First-principles data

Task: estimate the HSE06 on r²SCAN geometries result for an In atom (bonded to 6 O at 2.16 to 2.28 Å) in amorphous In-Ga oxide (In:Ga = 2:1) (defect-free, quenched sample 8) (remark: such values missed their lab check, which had only other elements; a learned potential made the glass; the sign means little, as η is near 1).
Answer: quadrupole coupling C_Q of ¹¹⁵In -130 MHz

Q: What does HSE06 on r²SCAN geometries give for an In atom (bonded to 5 O; to 6 O without the defect; 3.15 Å from the defect) at an O vacancy holding two H (charge +2; as one H on metal and a hydroxyl; the missing O was bonded to 2 In, 1 Ga and 1 Zn; nearest metals Zn at 1.8 Å, Ga at 1.9 Å, In at 2.8 Å, In at 2.8 Å and In at 3.2 Å) in a-InGaZnO (In:Ga:Zn = 3:2:1) (remark: such values missed their lab check, which had only other elements; a learned potential made the glass)?
A: The quadrupole coupling C_Q of ¹¹⁵In is 347 MHz.

Q: What does LAK on r²SCAN geometries give for an In atom (bonded to 5 O; 2.92 Å from the defect) at interstitial H (charge -1; as a hydroxyl; nearest metals Zn at 2.4 Å, Zn at 2.5 Å, In at 2.7 Å, In at 2.9 Å and In at 3.0 Å) in a-InGaZnO (In:Ga:Zn = 2:1:2) (remark: such values missed their lab check, which had only other elements; a learned potential made the glass; it may ionize in a larger cell; metals trap two of the electrons, and in HSE06 such forms are almost never as stable as charge +1; includes a lasting rearrangement of the glass)?
A: The quadrupole coupling C_Q of ¹¹⁵In is 281 MHz.

Q: What does DFT (r2SCAN) give for an In atom (with a share of the trapped electrons; neighbours O at 2.23, 2.23, 2.25 and 2.41 Å; nearest metal In at 2.98 Å; 1.84 Å from the defect) at an O vacancy holding one H (charge -1; as H on metal; the missing O was bonded to 3 In; nearest metals In at 1.7 Å, In at 1.8 Å, In at 2.2 Å, Zn at 3.1 Å and In at 3.2 Å) in amorphous-phase InGaZnO4 (remark: such values missed their lab check, which had only other elements; a learned potential made the glass; it may ionize in a larger cell; metals trap two of the electrons, and in HSE06 such forms are almost never as stable as charge +1; the sign means little, as η is near 1)?
A: The quadrupole coupling C_Q of ¹¹⁵In is -124 MHz and the field-gradient asymmetry η is 0.90.

Task: estimate the HSE06 on r²SCAN geometries result for an In atom (bonded to 5 O; 3.55 Å from the defect) at an O vacancy holding one H (charge -1; as H on metal; the missing O was bonded to 3 In; nearest metals In at 1.8 Å, In at 2.1 Å, In at 2.7 Å, In at 3.5 Å and In at 3.6 Å) in amorphous oxide of In and Zn in the atomic ratio 2:1 (remark: such values missed their lab check, which had only other elements; a learned potential made the glass; it may ionize in a larger cell; metals trap two of the electrons, and in HSE06 such forms are almost never as stable as charge +1).
Answer: quadrupole coupling C_Q of ¹¹⁵In -171 MHz

Q: What does DFT (r2SCAN) give for an In atom (bonded to 5 O; to 6 O without the defect; 2.61 Å from the defect) at an O vacancy (charge 0; the missing O was bonded to 2 In and 2 Zn; nearest metals In at 1.7 Å, Zn at 2.1 Å, Zn at 2.4 Å, In at 2.6 Å and Zn at 3.2 Å) in amorphous oxide of In and Zn in the atomic ratio 1:2 (remark: such values missed their lab check, which had only other elements; a learned potential made the glass; it may ionize in a larger cell)?
A: The quadrupole coupling C_Q of ¹¹⁵In is 280 MHz and the field-gradient asymmetry η is 0.24.

Q: What does DFT (r2SCAN) give for an In atom (bonded to 5 O; 3.39 Å from the defect) at an O vacancy holding one H (charge -1; as H on metal; the missing O was bonded to 3 In; nearest metals In at 1.7 Å, In at 1.9 Å, In at 2.2 Å, In at 3.3 Å and In at 3.7 Å) in amorphous-phase In2O3 (remark: such values missed their lab check, which had only other elements; a learned potential made the glass; the structure isn't a minimum in HSE06; it may ionize in a larger cell; metals trap two of the electrons, and in HSE06 such forms are almost never as stable as charge +1; the sign means little, as η is near 1)?
A: The quadrupole coupling C_Q of ¹¹⁵In is -77 MHz and the field-gradient asymmetry η is 0.93.

Q: What does DFT (r2SCAN) give for an In atom (bonded to 6 O; 3.19 Å from the defect) at an O vacancy holding one H (charge -1; as H on metal; the missing O was bonded to 4 In; nearest metals In at 1.7 Å, In at 2.3 Å, In at 2.4 Å, In at 2.7 Å and In at 3.2 Å) in amorphous oxide of In and Ga in the atomic ratio 3:1 (remark: such values missed their lab check, which had only other elements; a learned potential made the glass; it may ionize in a larger cell; metals trap two of the electrons, and in HSE06 such forms are almost never as stable as charge +1)?
A: The quadrupole coupling C_Q of ¹¹⁵In is -225 MHz and the field-gradient asymmetry η is 0.56.

Q: What does HSE06 on r²SCAN geometries give for an In atom (bonded to 5 O; 2.81 Å from the defect) at interstitial H (charge +1; as a hydroxyl; nearest metals Zn at 2.6 Å, Ga at 2.8 Å, In at 2.8 Å, In at 2.8 Å and Ga at 2.9 Å) in amorphous In-Ga-Zn oxide (In:Ga:Zn = 2:1:3) (remark: such values missed their lab check, which had only other elements; a learned potential made the glass; includes a lasting rearrangement of the glass)?
A: The quadrupole coupling C_Q of ¹¹⁵In is 214 MHz.

Task: estimate the LAK on r²SCAN geometries result for an In atom (bonded to 5 O; 2.43 Å from the defect) at an O vacancy with one H 3.7 Å away (charge -1; as H on metal; the missing O was bonded to 3 In; the metals nearest to the vacant site are In at 1.9 Å, In at 2.0 Å, In at 2.4 Å, In at 2.7 Å and Zn at 4.0 Å) in amorphous oxide of In and Zn in the atomic ratio 5:1 (remark: such values missed their lab check, which had only other elements; a learned potential made the glass; the structure isn't a minimum in HSE06; it may ionize in a larger cell; metals trap two of the electrons, and in HSE06 such forms are almost never as stable as charge +1).
Answer: quadrupole coupling C_Q of ¹¹⁵In 255 MHz

Task: estimate the LAK on r²SCAN geometries result for an In atom (bonded to 4 O and 1 H; to 5 O without the defect; 2.20 Å from the defect) at an O vacancy holding one H (charge -1; as H on metal; the missing O was bonded to 3 In and 1 Ga; nearest metals Ga at 2.0 Å, In at 2.3 Å, In at 2.3 Å, In at 2.4 Å and Ga at 2.8 Å) in a-InGaZnO (In:Ga:Zn = 2:3:1) (remark: such values missed their lab check, which had only other elements; a learned potential made the glass; it may ionize in a larger cell; metals trap two of the electrons, and in HSE06 such forms are almost never as stable as charge +1; includes a lasting rearrangement of the glass).
Answer: quadrupole coupling C_Q of ¹¹⁵In -95 MHz

Task: estimate the DFT (r2SCAN) result for an In atom (bonded to 6 O; 2.90 Å from the defect) at interstitial H (charge -1; as a hydroxyl; nearest metals In at 2.5 Å, In at 2.5 Å, In at 2.7 Å, Zn at 2.8 Å and In at 2.9 Å) in amorphous oxide of In and Zn in the atomic ratio 1:1 (remark: such values missed their lab check, which had only other elements; a learned potential made the glass; it may ionize in a larger cell; metals trap two of the electrons, and in HSE06 such forms are almost never as stable as charge +1).
Answer: quadrupole coupling C_Q of ¹¹⁵In 185 MHz and field-gradient asymmetry η 0.59

Q: What does DFT (r2SCAN) give for an In atom (with a share of the trapped electrons; neighbours O at 2.14, 2.14 and 2.17 Å; nearest metal Ga at 2.65 Å; 1.52 Å from the defect) at an O vacancy (charge 0; the missing O was bonded to 1 In and 2 Ga; nearest metals In at 1.5 Å, Ga at 1.6 Å, Ga at 2.4 Å, Zn at 2.7 Å and In at 3.4 Å) in amorphous In-Ga-Zn oxide (In:Ga:Zn = 3:1:1) (remark: such values missed their lab check, which had only other elements; a learned potential made the glass)?
A: The quadrupole coupling C_Q of ¹¹⁵In is -366 MHz and the field-gradient asymmetry η is 0.72.

Task: estimate the DFT (r2SCAN) result for an In atom (bonded to 6 O at 2.06 to 2.28 Å) in amorphous In-Ga oxide (In:Ga = 1:2) (defect-free, quenched sample 5) (remark: such values missed their lab check, which had only other elements; a learned potential made the glass).
Answer: quadrupole coupling C_Q of ¹¹⁵In -186 MHz and field-gradient asymmetry η 0.83

Task: estimate the LAK on r²SCAN geometries result for an In atom (bonded to 6 O; 3.87 Å from the defect) at an O vacancy (charge 0; the missing O was bonded to 1 In and 2 Zn; nearest metals Zn at 1.7 Å, Zn at 1.8 Å, In at 1.8 Å, In at 3.2 Å and Ga at 3.5 Å) in amorphous In-Ga-Zn oxide (In:Ga:Zn = 3:1:2) (remark: such values missed their lab check, which had only other elements; a learned potential made the glass).
Answer: quadrupole coupling C_Q of ¹¹⁵In -106 MHz

Q: What does DFT (r2SCAN) give for an In atom (neighbours O at 2.07, 2.07, 2.13, 2.17 and 2.18 Å; nearest metal Ga at 3.14 Å; 2.66 Å from the defect) at interstitial H (charge +1; as a hydroxyl; nearest metals In at 2.7 Å, In at 2.7 Å, In at 2.8 Å, Ga at 3.0 Å and Ga at 3.4 Å) in amorphous oxide of In and Ga in the atomic ratio 1:1 (remark: such values missed their lab check, which had only other elements; a learned potential made the glass; the sign means little, as η is near 1)?
A: The quadrupole coupling C_Q of ¹¹⁵In is 68 MHz and the field-gradient asymmetry η is 0.87.

Task: estimate the DFT (r2SCAN) result for an In atom (bonded to 6 O at 2.12 to 2.28 Å) in a-InGaZnO (In:Ga:Zn = 1:2:1) (defect-free, quenched sample 7) (remark: such values missed their lab check, which had only other elements; a learned potential made the glass).
Answer: quadrupole coupling C_Q of ¹¹⁵In 140 MHz and field-gradient asymmetry η 0.54

Task: estimate the HSE06 on r²SCAN geometries result for an In atom (with a share of the trapped electrons; neighbours O at 2.19, 2.21, 2.24, 2.30 and 2.42 Å; nearest metal In at 2.86 Å; 2.58 Å from the defect) at an O vacancy holding one H (charge -1; as H on metal; the missing O was bonded to 3 In; nearest metals In at 1.4 Å, In at 2.2 Å, In at 2.6 Å, In at 3.6 Å and Ga at 3.8 Å) in a-InGaZnO (In:Ga:Zn = 4:1:1) (remark: such values missed their lab check, which had only other elements; a learned potential made the glass; metals trap two of the electrons, and in HSE06 such forms are almost never as stable as charge +1; includes a lasting rearrangement of the glass; the sign means little, as η is near 1).
Answer: quadrupole coupling C_Q of ¹¹⁵In 240 MHz and field-gradient asymmetry η 0.89

Q: What does HSE06 on r²SCAN geometries give for an In atom (bonded to 6 O at 2.10 to 2.30 Å) in amorphous oxide of In and Zn in the atomic ratio 1:3 (defect-free, quenched sample 5) (remark: such values missed their lab check, which had only other elements; a learned potential made the glass)?
A: The quadrupole coupling C_Q of ¹¹⁵In is 159 MHz.

Task: estimate the HSE06 on r²SCAN geometries result for an In atom (bonded to 7 O at 2.10 to 2.56 Å) in a-InGaZnO (In:Ga:Zn = 10:1:1) (defect-free, quenched sample 6) (remark: such values missed their lab check, which had only other elements; a learned potential made the glass).
Answer: quadrupole coupling C_Q of ¹¹⁵In -210 MHz

Task: estimate the HSE06 on r²SCAN geometries result for an In atom (with a share of the trapped electrons; neighbours O at 2.09, 2.10, 2.21, 2.32 and 2.49 Å; nearest metal In at 2.89 Å; 4.07 Å from the defect) at interstitial H (charge -1; as a hydroxyl; nearest metals Zn at 2.6 Å, In at 2.7 Å, In at 3.0 Å, In at 3.1 Å and In at 3.1 Å) in a-InGaZnO (In:Ga:Zn = 2:1:1) (remark: such values missed their lab check, which had only other elements; a learned potential made the glass; metals trap two of the electrons, and in HSE06 such forms are almost never as stable as charge +1; includes a lasting rearrangement of the glass).
Answer: quadrupole coupling C_Q of ¹¹⁵In 279 MHz and field-gradient asymmetry η 0.63

Q: What does DFT (r2SCAN) give for an In atom (bonded to 5 O; 3.82 Å from the defect) at an O vacancy with one H 2.5 Å away (charge -1; as H on metal; the missing O was bonded to 2 In and 2 Zn; the metals nearest to the vacant site are In at 1.6 Å, In at 1.9 Å, In at 2.5 Å, Zn at 2.5 Å and Zn at 2.8 Å) in a-InGaZnO (In:Ga:Zn = 5:1:6) (remark: such values missed their lab check, which had only other elements; a learned potential made the glass; it may ionize in a larger cell; metals trap two of the electrons, and in HSE06 such forms are almost never as stable as charge +1; includes a lasting rearrangement of the glass)?
A: The quadrupole coupling C_Q of ¹¹⁵In is 234 MHz and the field-gradient asymmetry η is 0.80.

Task: estimate the HSE06 on r²SCAN geometries result for an In atom (with a share of the trapped electrons; neighbours O at 2.15, 2.16, 2.19 and 2.27 Å; nearest metal Ga at 2.65 Å; 1.77 Å from the defect) at an O vacancy holding one H (charge -1; as H on metal; the missing O was bonded to 1 In and 2 Ga; nearest metals Ga at 1.7 Å, In at 1.8 Å, Ga at 2.2 Å, Ga at 3.2 Å and Ga at 3.3 Å) in amorphous oxide of In and Ga in the atomic ratio 1:5 (remark: such values missed their lab check, which had only other elements; a learned potential made the glass; metals trap two of the electrons, and in HSE06 such forms are almost never as stable as charge +1).
Answer: quadrupole coupling C_Q of ¹¹⁵In 340 MHz and field-gradient asymmetry η 0.72